Calculated properties

When ZnHgTe2 [P3m1] is calculated with Stillinger-Weber (force field) (remark: without LO-TO splitting), the highest zone-center phonon is 269 cm⁻¹.
When AlAu2Y2 [Cmmm, no. 65] is calculated with r2SCAN, the density of states within about 0.2 eV of the Fermi level is 0.541 states/eV per atom.
When CoNiZn2 [P4/mmm, no. 123] is calculated with PBEsol, the lowest optical phonon at the zone centre (negative if imaginary) is 83.88 cm⁻¹.
When Ta2W4Ru [R-3m] is calculated with HSE06 (remark: doubtful: it includes the strain energy of another functional's geometry), the formation energy is -0.1 eV per atom.